First-principles data

According to r2SCAN+U shifted to the HSE06 gap, Cs2LiFe3F12 (space group R-3m) has a zero-frequency electronic refractive index of 1.53, a high-frequency dielectric constant of 2.33, a n at 589 nm of 1.54, an optical anisotropy Δn in the long-wavelength limit of 0.059, a 589 nm birefringence of 0.066 and an Abbe's number of 43.
According to r2SCAN+rVV10 shifted to the HSE06 gap, CsTmSiS4 (space group P212121, no. 19) has a zero-frequency electronic refractive index of 2.14, a high-frequency dielectric constant of 4.58, a n at 589 nm of 2.21, an optical anisotropy Δn in the long-wavelength limit of 0.065, a 589 nm birefringence of 0.078 and an Abbe's number of 22.
At the r2SCAN+rVV10 shifted to the HSE06 gap level, BaSc2Se4 (space group Pnma, no. 62) shows a zero-frequency electronic refractive index of 2.68, a high-frequency dielectric constant of 7.16, a n at 589 nm of 3.00, an optical anisotropy Δn in the long-wavelength limit of 0.082, a 589 nm birefringence of 0.126 and a photon energy hν at the 1 per micron onset of direct absorption of 2.37 eV.
At the r2SCAN+rVV10 shifted to the HSE06 gap level, H2Te2S4 (space group P1, no. 1) shows a zero-frequency electronic refractive index of 2.79, a high-frequency dielectric constant of 7.79, a n at 589 nm of 3.32, an optical anisotropy Δn in the long-wavelength limit of 0.668, a 589 nm birefringence of 1.038 and a photon energy hν at the 1 per micron onset of direct absorption of 2.21 eV.
At the r2SCAN shifted to the HSE06 gap level, CaLaON (space group Pbcm, no. 57) shows a zero-frequency electronic refractive index of 2.21, a high-frequency dielectric constant of 4.88, a n at 589 nm of 2.37, an optical anisotropy Δn in the long-wavelength limit of 0.182, a 589 nm birefringence of 0.287 and a photon energy hν at the 1 per micron onset of direct absorption of 2.40 eV.
According to r2SCAN+rVV10 shifted to the HSE06 gap, Ag3TeS3Br (space group R3m) has a zero-frequency electronic refractive index of 2.55, a high-frequency dielectric constant of 6.48, a n at 589 nm of 2.85, an optical anisotropy Δn in the long-wavelength limit of 0.171, a 589 nm birefringence of 0.266 and a photon energy hν at the 1 per micron onset of direct absorption of 2.31 eV.
At the r2SCAN+rVV10 shifted to the HSE06 gap level, C22H34Cu2I2O4S4 (space group C2/m, no. 12) shows a zero-frequency electronic refractive index of 1.82, a high-frequency dielectric constant of 3.31, a n at 589 nm of 1.86, an optical anisotropy Δn in the long-wavelength limit of 0.101, a 589 nm birefringence of 0.120 and an Abbe's number of 28.
According to r2SCAN shifted to the HSE06 gap+SOC, LaMg3Bi3 (space group R-3, no. 148) has a zero-frequency electronic refractive index of 3.79, a high-frequency dielectric constant of 14.4, a n at 589 nm of 4.26, an optical anisotropy Δn in the long-wavelength limit of 0.250, a 589 nm birefringence of 0.229 and a photon energy hν at the 1 per micron onset of direct absorption of 0.92 eV.
At the r2SCAN shifted to the HSE06 gap level, Li2ScInS4 (space group P2/m, no. 10) shows a zero-frequency electronic refractive index of 2.48, a high-frequency dielectric constant of 6.14, a n at 589 nm of 2.65, an optical anisotropy Δn in the long-wavelength limit of 0.126, a 589 nm birefringence of 0.180 and a photon energy hν at the 1 per micron onset of direct absorption of 2.88 eV.
According to r2SCAN+rVV10 shifted to the HSE06 gap, SiPBr (space group Pmn21, no. 31) has a zero-frequency electronic refractive index of 2.43, a high-frequency dielectric constant of 5.91, a n at 589 nm of 2.57, an optical anisotropy Δn in the long-wavelength limit of 0.096, a 589 nm birefringence of 0.151 and an Abbe's number of 14.
According to r2SCAN+rVV10 shifted to the HSE06 gap, Mn(NH2)2F2 (space group C2/m, no. 12) has a zero-frequency electronic refractive index of 1.96, a high-frequency dielectric constant of 3.86, a n at 589 nm of 2.07, an optical anisotropy Δn in the long-wavelength limit of 0.345, a 589 nm birefringence of 0.515 and an Abbe's number of 9.2.
At the r2SCAN shifted to the HSE06 gap+SOC level, Pb3(IO3)2Cl4 (space group C2/c, no. 15) shows a zero-frequency electronic refractive index of 2.16, a high-frequency dielectric constant of 4.65, a n at 589 nm of 2.24, an optical anisotropy Δn in the long-wavelength limit of 0.075, a 589 nm birefringence of 0.080 and an Abbe's number of 19.
At the r2SCAN shifted to the HSE06 gap level, YAg2GaS4 (space group P1, no. 1) shows a zero-frequency electronic refractive index of 2.48, a high-frequency dielectric constant of 6.17, a n at 589 nm of 2.67, an optical anisotropy Δn in the long-wavelength limit of 0.081, a 589 nm birefringence of 0.126 and a photon energy hν at the 1 per micron onset of direct absorption of 2.33 eV.
At the r2SCAN+rVV10 shifted to the HSE06 gap level, Rb2NbI6 (space group C2/m, no. 12) shows a zero-frequency electronic refractive index of 2.24, a high-frequency dielectric constant of 5.02, a n at 589 nm of 2.68, an optical anisotropy Δn in the long-wavelength limit of 0.168, a 589 nm birefringence of 0.445 and a photon energy hν at the 1 per micron onset of direct absorption of 2.28 eV.
At the r2SCAN+rVV10 shifted to the HSE06 gap level, Cs2Bi2USe6 (space group C2/m) shows a zero-frequency electronic refractive index of 2.46, a high-frequency dielectric constant of 6.06, a n at 589 nm of 2.62, an optical anisotropy Δn in the long-wavelength limit of 0.239, a 589 nm birefringence of 0.313 and a photon energy hν at the 1 per micron onset of direct absorption of 3.06 eV.
According to r2SCAN shifted to the HSE06 gap, Ho(SeO3)F (space group P21/c) has a zero-frequency electronic refractive index of 1.85, a high-frequency dielectric constant of 3.42, a n at 589 nm of 1.88, an optical anisotropy Δn in the long-wavelength limit of 0.155, a 589 nm birefringence of 0.164 and an Abbe's number of 45.
According to r2SCAN+rVV10 shifted to the HSE06 gap, Ra2NF (space group R-3m, no. 166) has a zero-frequency electronic refractive index of 2.26, a high-frequency dielectric constant of 5.10, a n at 589 nm of 2.50, an optical anisotropy Δn in the long-wavelength limit of 0.001, a 589 nm birefringence of 0.077 and a photon energy hν at the 1 per micron onset of direct absorption of 2.02 eV.
According to r2SCAN+U shifted to the HSE06 gap, HgFePuO6 (space group P-31c, no. 163) has a zero-frequency electronic refractive index of 2.55, a high-frequency dielectric constant of 6.52, a n at 589 nm of 2.95, an optical anisotropy Δn in the long-wavelength limit of 0.244, a 589 nm birefringence of 0.365 and a photon energy hν at the 1 per micron onset of direct absorption of 2.20 eV.
According to r2SCAN shifted to the HSE06 gap, calcium heptafluorotantalate (space group P21/m, no. 11) has a zero-frequency electronic refractive index of 1.57, a high-frequency dielectric constant of 2.46, a n at 589 nm of 1.58, an optical anisotropy Δn in the long-wavelength limit of 0.012, a 589 nm birefringence of 0.012 and an Abbe's number of 78.
According to r2SCAN+rVV10 shifted to the HSE06 gap, Rb2Ce2ZrSe6 (space group C2/m) has a zero-frequency electronic refractive index of 2.14, a high-frequency dielectric constant of 4.56, a n at 589 nm of 2.22, an optical anisotropy Δn in the long-wavelength limit of 0.161, a 589 nm birefringence of 0.198 and a photon energy hν at the 1 per micron onset of direct absorption of 2.83 eV.
At the r2SCAN+U shifted to the HSE06 gap level, BiUTiO6 (space group P-31c, no. 163) shows a zero-frequency electronic refractive index of 2.28, a high-frequency dielectric constant of 5.19, a n at 589 nm of 2.36, an optical anisotropy Δn in the long-wavelength limit of 0.136, a 589 nm birefringence of 0.142 and an Abbe's number of 20.
According to r2SCAN+rVV10 shifted to the HSE06 gap, Nd[B(OH)4](SO4)·2H2O (space group P21/m, no. 11) has a zero-frequency electronic refractive index of 1.58, a high-frequency dielectric constant of 2.48, a n at 589 nm of 1.59, an optical anisotropy Δn in the long-wavelength limit of 0.036, a 589 nm birefringence of 0.038 and an Abbe's number of 81.
According to r2SCAN+U shifted to the HSE06 gap, MnSnTeO6 (space group P321) has a zero-frequency electronic refractive index of 1.95, a high-frequency dielectric constant of 3.81, a n at 589 nm of 2.00, an optical anisotropy Δn in the long-wavelength limit of 0.036, a 589 nm birefringence of 0.035 and a photon energy hν at the 1 per micron onset of direct absorption of 3.11 eV.
According to r2SCAN shifted to the HSE06 gap+SOC, Tl2SnI4 (space group Cmmm, no. 65) has a zero-frequency electronic refractive index of 2.41, a high-frequency dielectric constant of 5.81, a n at 589 nm of 2.69, an optical anisotropy Δn in the long-wavelength limit of 0.020, a 589 nm birefringence of 0.046 and a photon energy hν at the 1 per micron onset of direct absorption of 2.46 eV.
At the r2SCAN+rVV10 shifted to the HSE06 gap level, PbSnTe2 (space group R-3m, no. 166) shows a zero-frequency electronic refractive index of 5.57, a high-frequency dielectric constant of 31.1, a n at 589 nm of 4.80, an optical anisotropy Δn in the long-wavelength limit of 0.004, a 589 nm birefringence of 0.025 and a photon energy hν at the 1 per micron onset of direct absorption of 0.89 eV. When Pb0.50Sn0.50Te (alloy, NaCl type, Fm-3m) is measured, the electronic permittivity is 39.3 (4.5e+20 carriers per cm³, 300 K, p-type, Drude fit, infrared reflectivity).
At the r2SCAN+U+rVV10 shifted to the HSE06 gap level, RbNaMnCl6 (space group P312, no. 149) shows a zero-frequency electronic refractive index of 1.82, a high-frequency dielectric constant of 3.30, a n at 589 nm of 1.97, an optical anisotropy Δn in the long-wavelength limit of 0.010, a 589 nm birefringence of 0.022 and a photon energy hν at the 1 per micron onset of direct absorption of 2.49 eV.
At the r2SCAN+U shifted to the HSE06 gap level, CoPdPt2O6 (space group Cmmm) shows a zero-frequency electronic refractive index of 2.77, a high-frequency dielectric constant of 7.69, a n at 589 nm of 3.02, an optical anisotropy Δn in the long-wavelength limit of 0.122, a 589 nm birefringence of 0.265 and a photon energy hν at the 1 per micron onset of direct absorption of 2.43 eV.
At the r2SCAN shifted to the HSE06 gap level, K3LaO3 (space group Imma) shows a zero-frequency electronic refractive index of 1.74, a high-frequency dielectric constant of 3.04, a n at 589 nm of 1.80, an optical anisotropy Δn in the long-wavelength limit of 0.068, a 589 nm birefringence of 0.082 and a photon energy hν at the 1 per micron onset of direct absorption of 3.08 eV.
At the r2SCAN+U shifted to the HSE06 gap level, TbMn2O5 (space group Pbam) shows a zero-frequency electronic refractive index of 2.26, a high-frequency dielectric constant of 5.10, a n at 589 nm of 2.36, an optical anisotropy Δn in the long-wavelength limit of 0.168, a 589 nm birefringence of 0.183 and an Abbe's number of 17.
According to r2SCAN shifted to the HSE06 gap, Cs3Hg2F7 (space group I4/mmm, no. 139) has a zero-frequency electronic refractive index of 1.63, a high-frequency dielectric constant of 2.64, a n at 589 nm of 1.65, an optical anisotropy Δn in the long-wavelength limit of 0.003, a 589 nm birefringence of 0.001 and an Abbe's number of 38.
At the r2SCAN+rVV10 shifted to the HSE06 gap level, SrAl2Te4 (space group Cccm, no. 66) shows a zero-frequency electronic refractive index of 2.59, a high-frequency dielectric constant of 6.70, a n at 589 nm of 2.80, an optical anisotropy Δn in the long-wavelength limit of 0.191, a 589 nm birefringence of 0.245 and a photon energy hν at the 1 per micron onset of direct absorption of 3.20 eV.
According to r2SCAN+rVV10 shifted to the HSE06 gap, Ca4BiNSe (space group Cmcm, no. 63) has a zero-frequency electronic refractive index of 2.66, a high-frequency dielectric constant of 7.06, a n at 589 nm of 3.12, an optical anisotropy Δn in the long-wavelength limit of 0.078, a 589 nm birefringence of 0.223 and a photon energy hν at the 1 per micron onset of direct absorption of 1.83 eV.